Computed values

Calculations on (111)-oriented silicon with 66.7% F and 33.3% H surface coverage with DFT-PBEsol (remark: counted from the hydrogen-terminated face) yield a surface stress change Δτ of -0.193 N/m.